First-principles data

Calculations on Pt3PdBiSb7 (R3) with PBE yield a volume of 23.8 Å³ per atom.